the reaction Al(iPr-amd)(C2H5)2* → Al(iPr-amd)(C2H5)* + C2H5* on Al-terminated θ-CuAl2(001), iPr-amd: N,N'-diisopropylacetamidinate / RPBE//rev-vdW-DF2 (remark: this method puts whole depositions too far uphill) / reaction energy (each species adsorbed separately): -0.89 eV
Al(C₂H₅)Cl(a) → AlCl(a) + C₂H₅(a), IrAl(110), Al/Ir termination / rev-vdW-DF2 (remark: this method puts whole depositions too far uphill) / reaction energy (each species adsorbed separately): -0.20 eV
a-HfO₂ slab with 6.7 surface OH per nm², reaction [C2H5O]* + HfI4 → I* + [C2H5O]HfI3 at a full inhibitor layer of ethanol (bound by EtOH + OH* → C2H5O* + H2O; 5.9 per nm²), less one molecule per cell,, 1.19 nm² cell / rev-vdW-DF2//r2SCAN+rVV10 (remark: not checked against measurements; in the adsorbed product the ligand only bridges to the surface; one patch of a glass that a learned potential made) / reaction energy (from the separated reactants to the adsorbed products): -1.16 eV
Si(001)-2x1:Cl, reaction SiH4(g) + Cl* → SiH3* + HCl(g) (exchange with a surface group; the two bonds swap partners) at a surface Ge atom next to Si, 2.36 nm² cell / rev-vdW-DF2//r2SCAN+rVV10 (remark: not checked against measurements; other bonds change too) / reaction energy (from the separated reactants to the separated products): 0.21 eV / reaction energy (from the separated reactants to the adsorbed products, before desorption): 0.36 eV
the reaction ring-C5* → CCCCC* on Ru(0001), ring-C5: a ring of bare carbon atoms / rev-vdW-DF2 (remark: not checked against measurements) / reaction energy (each species adsorbed separately): -1.50 eV
amorphous Si₃N₄ with 4.3×10¹⁴ cm⁻² NH₂ and 4.3×10¹⁴ cm⁻² NH, reaction N-H* + Ru(tmm)(CO)3 → N-Ru(CO)3(tmm·H)* (Ru(tmm)(CO)3 = tricarbonyl(trimethylenemethane)ruthenium), 1.16 nm² cell / rev-vdW-DF2//r2SCAN+rVV10 (remark: not checked against measurements; its edge-sharing tetrahedra may be unusually reactive; one patch of a glass that a learned potential made; the reference surface relaxed to a lower form; the slab has a lower form) / reaction energy (from the separated reactants to the adsorbed products): -0.23 eV
Si₃H₈* dissociation into SiH₃SiHSiH₃* and H* on Si-terminated C54 TiSi₂(111) with 8.8 Si adatoms per nm², 1.36 nm² cell / rev-vdW-DF2 (remark: not checked against measurements) / reaction energy (each species adsorbed separately): -0.71 eV
Rh(111) with 4.0 Br per nm² on its terrace, etch step *RhBr + *Br → RhBr2(g) (the Rh is an adatom, and takes Br from the terrace), 0.99 nm² cell / r2SCAN+rVV10 (remark: not checked against measurements; another form of the site takes a further ligand with no barrier; r2SCAN+rVV10's magnetism here may be an artefact; the open-shell product is less sure) / reaction energy (to the separated products): 4.23 eV